According to SevenNet-l3i5 (machine-learned potential), the (1 0 0) facet of YNiZn₃ (space group P2₁/m, monoclinic) (12.1 Å slab) has a surface energy γ of 0.63 J/m2.
According to MEAM (force field), the (010) surface of PtNi3 (space group C2/m) (6.5 Å film) has a surface energy γ of 1.93 J/m2.
At the r2SCAN level, the (1 0 0) facet of BaAg₅Zn₂ (space group Immm, orthorhombic) (10.4 Å slab) shows a surface energy γ of 0.66 J/m2.
At the r2SCAN level, the (112̄0) facet of NbInS₂ (space group P6̄m2, hexagonal) (6.6 Å slab) shows a surface energy γ of 1.08 J/m2.
According to PET-OMAD-S (machine-learned potential), the (1 0 1) facet of Y₅Pd₄In (space group P4/mmm, tetragonal) (13.7 Å slab) has a surface energy γ of 1.37 J/m2.
At the PBEsol level, the (11-20) surface of Au2AgCuIn (space group R3m) (4.5 Å film) shows a surface energy γ of 0.96 J/m2.
According to r2SCAN+D3(BJ)-ATM, the (11-20) surface of CaSnTeO6 (space group P312) (5.3 Å film) (remark: doubtful: it includes the strain energy of another functional's geometry) has a surface energy γ of 1.52 J/m2.
According to MACE-MPA-0 (machine-learned potential), the (1 0 0) facet of Au₂Ag (space group Pnma, orthorhombic) (8.7 Å slab) has a surface energy γ of 0.87 J/m2.
According to GAM, the (112̄0) facet of BaZn₂Al (space group R3̄m, rhombohedral) (4.4 Å slab) (remark: doubtful: it includes the strain energy of another functional's geometry) has a surface energy γ of 0.65 J/m2.
According to PET-OMat-S (machine-learned potential), the (1 0 0) facet of MgLa₂Co₂ (space group P4/mbm, tetragonal) (10.9 Å slab) has a surface energy γ of 0.65 J/m2.
At the PET-OMat-S (machine-learned potential) level, the (100) surface of Ti3GaN (space group P4/mbm) (11.3 Å film) shows a surface energy γ of 1.90 J/m2.
According to PBEsol, the (112̄0) facet of PtNi₂Si₃ (space group R3m, rhombohedral) (7.4 Å slab) (remark: doubtful: the cells may differ in a second way, such as a distortion that only some of them made, so their differences needn't come from the stated change) has a surface energy γ of 1.62 J/m2.
According to MACE-MPA-0 (machine-learned potential), the (101̄0) facet of HfAgZn (space group P6̄2m, hexagonal) (13.4 Å slab) has a surface energy γ of 1.40 J/m2.
According to PET-OMAD-S (machine-learned potential), the (0001) facet of Ti₃W₄ (space group R3̄m, rhombohedral) (6.3 Å slab) has a surface energy γ of 3.30 J/m2.
According to GAM, the (1 0 0) facet of CaCoMnGe₂ (space group I4̄m2, tetragonal) (3.9 Å slab) (remark: doubtful: it includes the strain energy of another functional's geometry) has a surface energy γ of 0.85 J/m2.
According to HSE06, the (0 0 1) facet of YScIr (space group Pnma, orthorhombic) (12.8 Å slab) (remark: doubtful: it includes the strain energy of another functional's geometry) has a surface energy γ of 1.19 J/m2.
At the LDA level, the (101) surface of YNi2Cu4 (space group I4/mmm) (7.6 Å film) (remark: doubtful: it includes the strain energy of another functional's geometry) shows a surface energy γ of 2.06 J/m2.
According to r2SCAN, the (1 0 0) facet of BaCaCuO₃ (space group C2/m, monoclinic) (18.6 Å slab) has a surface energy γ of 0.61 J/m2.
According to rev-vdW-DF2, the (11-20) surface of TiNb3C3 (space group R3m) (7.7 Å film) (remark: doubtful: it includes the strain energy of another functional's geometry) has a surface energy γ of 3.40 J/m2.
At the HISS level, the (1 1 0) facet of CaLaZnIn (space group F4̄3m, cubic) (10.7 Å slab) (remark: doubtful: it includes the strain energy of another functional's geometry) shows a surface energy γ of 0.81 J/m2.
According to HSEsol, the (1 1 0) facet of ZrTi₂Mn (space group P4/mmm, tetragonal) (4.2 Å slab) (remark: doubtful: it includes the strain energy of another functional's geometry) has a surface energy γ of 2.11 J/m2.
According to BEEF-vdW, the (110) surface of CrIrAl2 (space group Fm-3m) (6.4 Å film) (remark: doubtful: it includes the strain energy of another functional's geometry) has a surface energy γ of 1.82 J/m2.
According to PBEsol, the (1 0 0) facet of LuCoO₃ perovskite (space group Pnma, orthorhombic) (10.8 Å slab) has a surface energy γ of 1.68 J/m2.
At the SG4 level, the (010) surface of Tl2Te3 (space group C2/c) (12.9 Å film) (remark: doubtful: it includes the strain energy of another functional's geometry) shows a surface energy γ of 0.22 J/m2.
At the LDA level, the (110) surface of TiWCr2N2 (space group P4mm) (4.1 Å film) (remark: doubtful: it includes the strain energy of another functional's geometry) shows a surface energy γ of 2.34 J/m2.
At the PET-MAD-S 1.6 (machine-learned potential) level, the (101̄0) facet of Hf₃RhAu₂Al₃ (space group P6̄2m, hexagonal) (5.8 Å slab) shows a surface energy γ of 2.11 J/m2.
At the HISS level, the (110) surface of NaCuC2 (space group P4/mmm) (7.9 Å film) (remark: doubtful: it includes the strain energy of another functional's geometry) shows a surface energy γ of 0.18 J/m2.
According to r2SCAN+rVV10, the (11-20) surface of MgCuP (space group P63mc) (7.9 Å film) has a surface energy γ of 1.11 J/m2.
At the vdW-DF3-opt2 level, the (0 0 1) facet of NbCoGe (space group Pnma, orthorhombic) (14.2 Å slab) (remark: doubtful: it includes the strain energy of another functional's geometry) shows a surface energy γ of 3.00 J/m2.
At the PET-OMAD-S (machine-learned potential) level, the (1 1 0) facet of CaZrIr₂ (space group P4/mmm, tetragonal) (11.4 Å slab) shows a surface energy γ of 1.58 J/m2.
At the optB88-vdW level, the (1 1 0) facet of NbO (space group Pm3̄m, cubic) (3.9 Å slab) (remark: doubtful: it includes the strain energy of another functional's geometry) shows a surface energy γ of 2.87 J/m2.
According to PBEsol, the (10-11) surface of RbBS2 (space group R-3c) (11.2 Å film) has a surface energy γ of 0.16 J/m2.